Calculated properties

formula	symmetry	system	functional	remark	result
amorphous In-Ga-Zn oxide (In:Ga:Zn = 4:1:1)	-	O atom (bonded to 2 In and 1 Ga; 3.52 Å from the defect) at an O vacancy holding two H (charge 0; as two H on metals; the missing O was bonded to 3 In; nearest metals In at 2.1 Å, In at 2.2 Å, In at 2.2 Å, In at 3.0 Å and In at 3.4 Å)	r2SCAN	such values missed their lab check; a learned potential made the glass	quadrupole coupling C_Q of ¹⁷O 4.10 MHz; field-gradient asymmetry η 0.56
β-Si$_{3}$N$_{4}$(0001) with a mixed termination of 6.0 NH$_{2}$ nm⁻² and 6.0 NH nm⁻²	-	etch step (*N)2(*NH)SiH + HF(g) → (*N)2SiHF···*NH2 (HF adding across the Si-N back bond (to *NH)), in-plane cell area of 1.50 nm²	transition-state theory on HSE06-D3(BJ)//r²SCAN+rVV10 with a ωB97M-V cluster correction	r2SCAN+rVV10 missed its lab check on barriers; a higher saddle may lie on the way	log10 of the rate constant of crossing the barrier in s⁻¹ (from the adsorbed state, 25 °C) -9.3; log10 of the rate constant of crossing the barrier in s⁻¹ (from the adsorbed state, 250 °C) 0.2; log10 of the rate constant of crossing the barrier in s⁻¹ (from the adsorbed state, 600 °C) 5.2
SiC	P63mc	Cl on C's site at the C core of the Frank partial of vacancy type, 4H polytype, Burgers vector 1/4[0001], line along ⟨11-20⟩, fault plane (0001), lowest core structure found, one defect per 12.3 Å of line	r2SCAN	-	distance from Cl to its nearest atom (at the core, charge 0) 2.12 Å; Löwdin charge of Cl (at the core, charge 0) 0.03 e; Hirshfeld moment of Cl (at the core, charge 0) 0.04 μB; distance of its best site from the core's centre (charge 0) 2.3 Å; excess Voronoi volume of its best site in the clean core (charge 0) -0.4 %
fluorinated monoclinic ZrO2(-111), with 18.0 F per nm²	-	reaction Zr(tfac)4* → Zr vacancy + Zr(tfac)4(g) (tfac = trifluoroacetylacetonate) at a top Zr atom (originally bonded to 6 F; already out on the surface, 6.4 Å from its lattice site), in a rebuilt form of the surface, 1.33 nm² cell	HSE06-D3(BJ)//r²SCAN+rVV10	not checked against measurements; a state may be metastable; crowded by its periodic images; includes a rearrangement of the surface; the surface has many rebuilt forms, and lower ones may exist; the surface is metastable, as it has a lower form	desorption energy of the etch product 3.34 eV
In_P near the interface of pseudomorphic In$_{0.5}$Ga$_{0.5}$As on InP(001)	-	interface 1, 8.1 Å into InP, 4×In coordination	r2SCAN	one site in one model; shallow levels aren't counted	stable charge across the gap of In0.5Ga0.5As 0.00 e
amorphous ternary oxide containing gallium and zinc in a mole ratio of 1 to 1	-	O atom (bonded to 2 Ga and 1 Zn; 3.20 Å from the defect) at interstitial H (charge -1; as a hydroxyl; nearest metals Zn at 2.5 Å, Ga at 2.5 Å, Zn at 2.5 Å, Ga at 2.6 Å and Ga at 3.0 Å)	LAK on r²SCAN geometries	such values missed their lab check; a learned potential made the glass; metals trap two of the electrons; includes a lasting rearrangement of the glass	quadrupole coupling C_Q of ¹⁷O 5.32 MHz
transition state in the aqueous oxidation of the Ge-H bond of GeH(SiH3)2-H (a cluster model of SiGe) by HO2⁻	-	3 further explicit waters, etchant at 1 mol/L, one-step oxidation; at this point: Ge-O forms, H-O forms, Ge-H breaks, O-O breaks and H transfer	B3LYP-D4/C-PCM	-	Ge-H distance (bond to the leaving group) 1.657 Å; magnitude of the imaginary frequency 798 cm-1; Ge-O distance (forming bond) 2.746 Å; angle between the forming bond and the bond to the leaving group 20 degrees
single Sn adatom at a close-packed step of Ta(110)	-	-	transition-state theory on r²SCAN+rVV10 with PBEsol's prefactor	this method missed its lab check on barriers; the program warned about an electronic state; the slab's magnetism may be an artefact	rate per path of hopping on the terrace (25 °C) 9.9e+07 s⁻¹; rate per path of hopping on the terrace (100 °C) 6.7e+08 s⁻¹; rate per path of hopping on the terrace (250 °C) 6e+09 s⁻¹; rate per path of hopping on the terrace (400 °C) 2e+10 s⁻¹
slab of Si$_{0.5}$Ge$_{0.5}$(100)-(2×1) with one Cl at each end of every surface dimer	-	recoil ejection of GeCl from the surface, outward momentum normal to the surface imparted to the entire GeCl moiety, attached via 3 Ge–Si bonds with its Ge lying 2.09 Å beneath the topmost atom, 1.22 nm² simulation cell, 0 K	r2SCAN	not checked against measurements	frozen-atom removal energy (to take neutral GeCl far away with every atom frozen) 5.43 eV
the gas-phase ligand exchange Ir(acac)(cod) + Al(CH3)3 → Ir(CH3)(cod) + Al(acac)(CH3)2	-	acac: acetylacetonate, cod: 1,5-cyclooctadiene	PW6B95-D3(BJ)//ωB97X-D3(BJ)	not checked against measurements; a lower saddle may exist	transition-state enthalpy at 298 K (relative to the separated reactants, singlet path, step 2 of 2) -100.9 kJ/mol
capacitor at V = 0 (film: wurtzite Al$_{0.86}$B$_{0.14}$N (0001), both electrodes: VN (111) with V termination)	-	8 cation planes across the film, ordered cation sublattice with zigzag chains of the minority species, film's in-plane lattice imposed on NaCl-type VN, no domain walls	PBEsol on r²SCAN+rVV10 geometries	the same calculation in HSE06 missed its lab check; an interface reacted; sensitive to spin	electron barrier (interface that the polarization points away from) 1.84 eV; electron barrier (interface that the polarization points toward) 2.05 eV; hole barrier (interface that the polarization points away from) 2.58 eV; hole barrier (interface that the polarization points toward) 2.37 eV
the aqueous cleavage of the Hf-O bond of Hf(OH)3-OHf(OH)3 (a cluster model of HfO2) by H3PO4	-	1 further explicit water, etchant at 1 mol/L, a path on which the metal first binds the new group	ωB97M-V/C-PCM//B3LYP-D4	this method missed its lab check; the change with temperature is unreliable; the metal has fewer neighbors than in many solids, so may react far more easily than its film; the metal may hold too few waters; ωB97M-V's barriers on metals are below measured ones; forms with a further bridge, which can be much lower, were left out	log10 of the Eyring rate per bond in s⁻¹ (80 °C, 1 mol/L of etchant) -0.3; log10 of the Eyring rate per bond in s⁻¹ (160 °C, 1 mol/L of etchant) 1.8